r2SCAN+rVV10 gives VBr2 [R-3m] a maximum local magnetic moment of 2.52 μ_B, a magnetic polarization J of 0.00 T and an energy change from FM to the most stable non-FM ordering of -36 meV per magnetic atom.
HSEsol gives KCdInSb2 [I-4m2] a ρ_calc of 5.29 g cm⁻³ and a signed distance to the hull of all other phases (positive above) of 64 meV per atom.
PBE+U predicts that LiNi2AlO4 [Cmmm, #65] has a magnetization M of 0.00 μB/atom.
r2SCAN+U predicts that Sr2FeTcO6 [I4/m, #87] has a ρ_calc of 5.82 g cm⁻³ and a DOS(EF) of 0.30 per eV per atom.
r2SCAN+U gives Sr2CrO3 [Imm2] an E_form of -2.71 eV per atom.
r2SCAN+rVV10 predicts that CsCrCl2F [I4/mcm, #140] has a mean atomic volume of 23.7 A^3/atom.
r2SCAN+rVV10 predicts that LaNiSi [P4/nmm, #129] has an E_form of -0.73 eV per atom.
r2SCAN+U+rVV10 gives CsSrCrF5 [I4/mmm] a mean atomic volume of 16.6 A^3/atom.
DD-r2SCANH with spin-orbit coupling predicts that Pb2MgTeO6 [C2/m, #12] has a calculated band gap of 4.36 eV.
r2SCAN meta-GGA gives Na2Ru3Rh3B4 [P6/mmm] a mean atomic volume of 12.9 A^3/atom.
r2SCANh predicts that Cs2PtAu2(CN)4 [C2/m, #12] has an E_form of -0.06 eV per atom.
r2SCANh predicts that Ba2Sr2Nb2O9 [P-3, #147] has an E_form of -3.20 eV per atom.
r2SCAN+U predicts that MnOF [Pnma, #62] has a magnetization M of 0.00 μB/atom.
r2SCAN+rVV10 predicts that RbTi2HTe2 [P4/mmm, #123] has a mean atomic volume of 23.3 A^3/atom.
r2SCAN+rVV10 gives SrCdSiS4 [Ama2, #40] a magnetization M of 0.00 μB/atom.
DFT (PBE) gives SmLuO3 [Cm] (remark: 4f moments left out) a magnetization M of 0.00 μB/atom.
a test of r2SCAN+U's magnetic order (no splitting calculated) predicts that clinopyroxene CaNiGe2O6 has an average altermagnetic spin splitting (HSE06) of 0.000 eV.
r2SCAN meta-GGA predicts that LaRu2Zn3 [P6/mmm, #191] has a mean atomic volume of 17.1 A^3/atom.
r2SCAN+rVV10 gives Cr2H3(NH2)3 [Cmm2, #35] a mean atomic volume of 9.2 A^3/atom.
PBE0 gives NaLiGeF6 [P312, #149] a mean atomic volume of 12.2 A^3/atom.
r2SCAN meta-GGA gives NiOsAl2 [I4/mmm, #139] a shear modulus of elasticity of 107 GPa and a Young's modulus E of 275 GPa.
r2SCAN+U predicts that CrVMo2O6 [R3, #146] has a ρ_calc of 5.94 g cm⁻³ and a signed distance to the hull of all other phases (positive above) of 15 meV per atom.
r2SCAN+rVV10 predicts that TlReCl6 [P42/mmc] has an E_form of -0.98 eV per atom.
r2SCAN meta-GGA gives Ca2MgMoO6 [R3, #146] a ρ_calc of 4.24 g cm⁻³, a signed distance to the hull of all other phases (positive above) of 23 meV per atom and an E_coh per atom of 5.72 eV per atom.
r2SCAN meta-GGA predicts that Cs2PbSnF6 [Fm-3m, #225] has a mean atomic volume of 21.9 A^3/atom.
r2SCAN+rVV10 predicts that (BrF5)(ClF5) [Cm, #8] has a ρ_calc of 3.05 g cm⁻³, a signed distance to the hull of all other phases (positive above) of 6 meV per atom and an E_coh per atom of 1.85 eV per atom.
r2SCAN meta-GGA predicts that BaRh3Pb5 [P6/mmm, #191] has a bulk elastic modulus of 43 GPa.
r2SCAN+rVV10 gives TlCuS [P4/nmm, #129] a shear modulus of elasticity of 12.4 GPa and a Young's modulus E of 33.4 GPa.
DFT (PBE) predicts that NaScS2 [R-3m, #166] has a ρ_calc of 2.69 g cm⁻³ and an E_coh per atom of 4.59 eV per atom.
r2SCAN+rVV10 predicts that RaBaFe2O5 [C2, #5] has a mean atomic volume of 16.3 A^3/atom.
DFT (PBE) gives Ca3Cu3ZnGa [Cmc2_1, #36] an E_form of -0.25 eV per atom.
r2SCAN+rVV10 predicts that CrVI6 [Fdd2] has a magnetization M of 0.62 μB/atom.